According to PBEsol on r²SCAN+rVV10 geometries, a (111) superlattice of perovskite SrTiO3 and BaZrO3 (1 and 1 cation planes in turn, stress-free, space group I-4, pseudocubic axes a ≤ b ≤ c) (remark: not checked against measurements; its symmetry isn't settled) has an average zirconium Born charge along a of 6.61 e, a ⟨Z*bb⟩ of Zr of 6.61 e, an average Born effective charge of Zr along the c axis of 6.62 e, an average titanium Born charge along a of 6.61 e, a ⟨Z*bb⟩ of Ti of 6.61 e and an average Born effective charge of Ti along the c axis of 6.61 e.
At the PBEsol on r²SCAN+rVV10 geometries level, perovskite (SrZrO3)_8 containing 1 Zr-site Mg and 2 Sr-site La (most favorable arrangement found, cell and ions relaxed, space group P1, referred to pseudo-cubic axes a ≤ b ≤ c) (remark: not checked against measurements) shows an average zirconium Born charge along a of 5.66 e, a ⟨Z*bb⟩ of Zr of 5.71 e, an average Born effective charge of Zr along the c axis of 5.67 e, an average magnesium Born charge along a of 2.43 e, a ⟨Z*bb⟩ of Mg of 2.33 e and an average Born effective charge of Mg along the c axis of 2.42 e.